DFT results

When triclinic Sb2S3 (No. 2) is calculated with HSE12s, the theoretical minimum direct energy gap is 2.854 eV and the direction-averaged hole mass m_h (harmonic mean) is 1.612 m_0. In the lab, Sb2S3 (Pnma) shows a smallest direct gap of 1.72 eV (single crystal, direct, optical absorption). We ran PBEsol+DMFT on the neutral helium interstitial (He(i)) in hexagonal CrTa3Se8 (No. 187) (36 atoms/cell) (remark: not the ground state) and found that its largest lasting magnetic moment of any d shell in the paramagnetic regime is 2.351 μB and its instantaneous d-shell moment (maximum over sites) is 2.891 μB. When a rhodium substitutional on phosphorus (Rh(P)) (site 1 of 5) in monoclinic BeP2 (No. 15) (1-in-16 replacement) is calculated with SevenNet-l3i5 (machine-learned potential), the ΔE_sub is 0.99 eV. When the (010) surface of Ag2HgGeSeTe3 (Cm) (8.9 Å film) is calculated with HSE06, the E_vac − E_VBM is 5.78 eV. We ran r2SCAN+SOC on a neutral vacant gold site (Va(Au)) in hexagonal AuHf4GeN2 (No. 187) (32-atom host supercell, chemical potentials taken from the elemental phases) and found that its ΔE_f is 2.43 eV. When CsKMgSnS4 (I222) is calculated with MACE-MPA-0 (machine-learned potential), the E_f is -1.01 eV atom⁻¹. When a niobium substitutional on zirconium (Nb(Zr)) (14-fold site) in tetragonal Zr3Sb4 (No. 139) (1-in-15 replacement) is calculated with r2SCAN, the electronic density of states near the Fermi level (within about 0.4 eV) is 0.505 states/eV per atom. When an antimony substitutional on sulfur (Sb(S)) (site 1 of 3) in orthorhombic Cu2AgPS4 (No. 31) (1-in-16 replacement) is calculated with mBEEF, the cell spin magnetic moment is 0.998 μB and the highest spin moment of any atom is 0.181 μB. When tetragonal Tl9SmTe6 (No. 87) is calculated with HSE12s, the electronic density of states near the Fermi level (within about 0.4 eV) is 0.418 states/eV per atom, the near-E_F spin polarization is 21.76 % and the highest spin moment of any atom is 5.932 μB. We ran r2SCAN+SOC on the monoclinic W4B3 (110) surface (No. 12) (11.8 Å thick film) and found that its theoretical band gap E_g is 0.00 eV. We ran MVS on a calcium substitutional on palladium (Ca(Pd)) in δ-Al3Pd2 (No. 164) (1-in-18 replacement) and found that its electronic density of states near the Fermi level (within about 0.4 eV) is 0.231 states/eV per atom. We ran r2SCAN on a neutral cobalt-on-tungsten antisite defect (Co(W)) in tetragonal NiCo2W (No. 119) (36 atoms/cell) and found that its mean outward relaxation of the nearest neighbours around the defect is -0.023 Å and its largest atomic shift in the host crystal is 0.048 Å. When Na2TaNbO6 (R3) is calculated with r2SCAN (remark: doubtful: two programs disagree under PBEsol), the direction-averaged hole mass m_h (harmonic mean) is 3.987 m_0. We ran MACE-MPA-0 (machine-learned potential) on monoclinic Zn3NiPt (No. 15) and found that its bulk modulus K is 137 GPa. When tetragonal Cu3CdCa4O8 (No. 139) is calculated with PBEsol, the electronic density of states near the Fermi level (within about 0.4 eV) is 0.141 states/eV per atom and the E_mix (ref. CaCuO2 and CaCdO2, both P4/mmm) is -1.857 meV/atom. We ran r2SCAN+D3(BJ)-ATM on a neutral selenium-on-sulfur antisite defect (Se(S)) in a sheet of GaIn3Se3S (32 atoms/cell) (remark: doubtful) and found that its E_vac − E_VBM is 6.26 eV. We ran PBEsol on monoclinic Ni10PtPdFe4 (No. 10) and found that its E_f is -0.08 eV atom⁻¹. When Y substituting for Ca in Ca2SiS4 (Fddd) (1 in 8) is calculated with PBEsol, the theoretical energy gap between occupied and unoccupied states is 0.000 eV. We ran r2SCAN on Sc3IrO (R-3c) and found that its unit-cell parameter a is 6.118 Å, its c-axis lattice parameter is 14.89 Å, its crystal density is 7.083 g/cm3, its ⟨d_NN⟩ is 2.285 Å and its shortest interatomic contact is 2.211 Å. When a cobalt substitutional on nickel (Co(Ni)) in hexagonal InNiNb4C2 (No. 187) (1-in-4 replacement) is calculated with r2SCAN, the electronic density of states near the Fermi level (within about 0.4 eV) is 0.488 states/eV per atom. When cubic PdPtZrMg (No. 216) is calculated with rMS-RPBEl, the electronic density of states near the Fermi level (within about 0.2 eV) is 0.586 states/eV per atom and the average v_F is 5.748 10⁵ m/s. When an antimony substitutional on polonium (Sb(Po)) in trigonal Bi2Pb2S3Po2 (No. 164) (1-in-8 replacement) is calculated with r2SCAN+rVV10 (remark: doubtful), the ΔE_sub is 1.00 eV. When a neutral vacant palladium site (Va(Pd)) (site 2 of 5) in tetragonal GaPd14Cr (No. 123) (32-atom host supercell, chemical potentials taken from the elemental phases) is calculated with r2SCAN, the ΔE_f is 1.29 eV. We ran HISS on the tetragonal HgMgTe2 (110) surface (No. 122) (11.4 Å thick film) and found that its theoretical minimum direct energy gap is 2.388 eV.